Computed values

According to LDA, GeN4Si2 (P21/m, monoclinic) (remark: doubtful: it includes the strain energy of another functional's geometry) has a formation enthalpy of -1.20 eV per atom. According to PBEsol, Nb replacing Zr (Nb_Zr) in Mo2Zr (I41/amd, tetragonal) (-0.8% biaxial strain in the (001) plane, 1/8 doping) has a DOS within ~0.4 eV of E_F of 0.633 states/eV per atom. At the PBE+D3(BJ) level, In4SSeTe2 (P3m1, trigonal) shows an a of 4.140 Å and a lattice parameter c of 16.74 Å. According to LDA, the (100) surface of CdHg2Mg2S5 (I-4m2, tetragonal) (slab thickness = 8.2 Å) has an average nearest-neighbour interatomic distance of 2.423 Å and a shortest interatomic distance d_min of 2.357 Å. At the LDA level, CN2Ti3 (P-3m1, trigonal) shows a DOS within ~0.2 eV of E_F of 0.397 states/eV per atom. At the PBE+D3(BJ) level, Mo4SSe7 (P3m1, trigonal) shows a calculated maximum bandgap in the neighbourhood of the Fermi energy of 0.584 eV and a calculated highest occupied to lowest unoccupied eigenvalue gap of 0.584 eV. At the LDA level, a two-dimensional crystal of AlGaIn2Se6 (Cm, monoclinic) (1-layer slab) shows an E_vac − E_VBM of 5.62 eV. At the r2SCAN level, a neutral H interstitial (H_i) in Na3O4V (I-42m, tetragonal) (biaxial ε_∥ = +2.4% on (001), 32 atoms/cell) shows a net spin magnetisation per cell of 1 Bohr magnetons and a largest single-site spin moment (m_max) of 0.592 Bohr magnetons. According to LDA, GeSiTi (C2/c, monoclinic) has a DOS within ~0.2 eV of E_F of 0.370 states/eV per atom. At the PBE level, AuCdSb (F-43m) shows an a of 6.676 Å, a crystallographic density D_x of 9.625 g cm⁻³, an average nearest-neighbour interatomic distance of 2.891 Å and a mean bond length at the Au site for 8-fold coordination of 2.891 Å. According to PW91, a (0001) film of FeCo2 (about 12 Å thick ({111} on the underlying cubic axes), with Pt for the outermost Co) has a WF of 5.14 eV. At the PBE level, the (110) surface of fcc Ca (Fm-3m) (13.5 Å film) shows a surface energy per unit area of 0.53 J/m2.